Simulation summary

## MgO, pair made of a F dopant on an O site and a B dopant on a Mg site, charge +1, spin 1/2, about Cs symmetry, nucleus: B with 3 O at 1.51 to 1.53 Å and 3 Mg at 2.53 to 2.54 Å, part of the defect and with the most spin
r²SCAN on HSE06 geometries results
¹¹B quadrupolar coupling constant CQ: -1.38 MHz
Voronoi atomic spin population ρ: 0.644 electrons

## h-BN (space group P63/mmc), Al on B's site next to B on N's site, at the measured lattice, charge +3, spin 1/2, about Cs symmetry, nucleus: B with 2 N at 1.40 to 1.43 Å, 3.01 Å from the atom with the most spin, mean of 2 alike
r²SCAN on HSE06 geometries results
¹¹B quadrupolar coupling constant CQ: -3.57 MHz
Voronoi atomic spin population ρ: 0.040 electrons

## 3C-SiC (space group F4̄3m), pair made of a B dopant on a C site and a B dopant on a C site, 3C polytype, charge +1, spin 1/2, about Cs symmetry, nucleus: B with 4 Si at 1.94 to 2.14 Å, part of the defect and with the most spin, mean of 2 alike
HSE06 results
remark: probably depends on the cell's size
¹¹B quadrupolar coupling constant CQ: 2.88 MHz
EFG asymmetry (Vxx − Vyy)/Vzz: 0.55
Voronoi atomic spin population ρ: 0.119 electrons
net s-electron spin within the atom's projector augmented-wave sphere: 0.004 electrons
p contribution to the site's PAW-sphere spin magnetisation: 0.069 electrons